1. ScGaIn₂S₆ (Pm): PBEsol m_e* 0.37 m₀
2. FrOsF6 (R-3m): r2SCAN+rVV10 (remark: doubtful) m_e* 5.10 m₀
3. Sr₃OS₂ (P-3m1): MS2 m_e* 0.45 m₀
4. ordered Mg₀.₄Zn₀.₆S₀.₈Se₀.₂ (I-4m2): PBEsol m_e* 0.19 m₀
5. K₄H₂ClBr (P2/m): HSE06 m_e* 0.48 m₀
6. ordered Hf₂Ni₂Al₀.₅Ga₀.₅Sb (I-4): HISS m_e* 0.39 m₀
7. ZrSn₂S₅Se (P3m1): rVV10 m_e* 0.55 m₀
8. BeZn₅Se₆ (P3m1): TASK m_e* 0.19 m₀